DFT results

## diamond cubic Si, Hf_{i}, in the lowest-energy configuration along its migration path
DFT-r2SCAN results
remark: this method missed its lab check
elastic dipole P at charge +1, Fermi level at the valence band maximum, with Pij = P δij (positive for expansion of the host): 8.4 eV

## MgO (Fm-3m, No. 225), H_{i}, most stable configuration of each charge state
DD-r2SCAN results
remark: not checked against measurements
elastic dipole P at charge -1, Fermi level at the valence band maximum, with Pij = P δij (positive for expansion of the host): 12.4 eV

## zincblende Si0.5Ge0.5 (F-43m, No. 216), S_{Si}, atomically ordered alloy, global-minimum geometry for each charge state q
DFT-r2SCAN results
remark: not checked against measurements
elastic dipole P at charge +2, Fermi level at the valence band maximum, with Pij = P δij (positive for expansion of the host): 2.6 eV

## CsCl-type RuAl, Au_{Al}
DFT-PBEsol results
remark: not checked against measurements
triply degenerate eigenvalue of the elastic dipole tensor (> 0 for dilatation of the crystal): 6.4 eV

## B2 NiAl, Be_{Al}
RPBE results
remark: not checked against measurements
triply degenerate eigenvalue of the elastic dipole tensor (> 0 for dilatation of the crystal): -5.2 eV

## cubic CaF2, Vac_{F}, most stable configuration of each charge state
DD-r2SCAN results
remark: not checked against measurements
elastic dipole P at charge +1, Fermi level at the valence band maximum, with Pij = P δij (positive for expansion of the host): 0.4 eV

## W (Im-3m), Ir on W's site
DFT-r2SCAN results
remark: the same calculation in PBEsol missed its lab check
triply degenerate eigenvalue of the elastic dipole tensor (> 0 for dilatation of the crystal): -2.7 eV

## body-centered cubic Ta, Cr_{Ta}
DFT-PBEsol results
remark: this method missed its lab check
triply degenerate eigenvalue of the elastic dipole tensor (> 0 for dilatation of the crystal): -7.8 eV

## cubic GaAs, C_{As}, most stable configuration of each charge state
DD-r2SCAN results
elastic dipole P at charge -1, Fermi level at the valence band maximum, with Pij = P δij (positive for expansion of the host): -12.7 eV

## rock-salt TiC (Fm-3m), W on Ti's site
DFT-r2SCAN results
remark: not checked against measurements
triply degenerate eigenvalue of the elastic dipole tensor (> 0 for dilatation of the crystal): -0.4 eV

## diamond-cubic Ge, Ti_{i}, in the lowest-energy configuration along its migration path
DFT-r2SCAN results
remark: this method missed its lab check
elastic dipole P at charge +1, Fermi level at the valence band maximum, with Pij = P δij (positive for expansion of the host): 6.5 eV

## fluorite-type NiSi2, Be_{Ni}
DFT-r2SCAN results
remark: not checked against measurements
triply degenerate eigenvalue of the elastic dipole tensor (> 0 for dilatation of the crystal): 1.6 eV

## 3C-SiC (F-43m), Si on C's site, in its lowest form at each charge
DFT-r2SCAN results
remark: not checked against measurements
principal value of the isotropic elastic dipole tensor, P, for q = 0 (positive = expansive): 22.3 eV

## fcc Ir, Cr_{Ir}
DFT-r2SCAN results
remark: the same calculation in PBEsol missed its lab check
triply degenerate eigenvalue of the elastic dipole tensor (> 0 for dilatation of the crystal): -3.6 eV

## face-centered cubic Ag, Mg_{Ag}
RPBE results
remark: the same calculation in PBEsol missed its lab check
triply degenerate eigenvalue of the elastic dipole tensor (> 0 for dilatation of the crystal): 0.2 eV

## B20 CoSi (P2_13, No. 198), Mo_{Co}
RPBE results
remark: not checked against measurements
triply degenerate eigenvalue of the elastic dipole tensor (> 0 for dilatation of the crystal): 13.4 eV

## Al (Fm-3m, No. 225), P_{Al}
RPBE results
remark: the same calculation in PBEsol missed its lab check
triply degenerate eigenvalue of the elastic dipole tensor (> 0 for dilatation of the crystal): -1.1 eV

## cubic GaP, P_{Ga}, most stable configuration of each charge state
DFT-HSE06 results
remark: not checked against measurements
elastic dipole P at charge +2, Fermi level at the valence band maximum, with Pij = P δij (positive for expansion of the host): -1.1 eV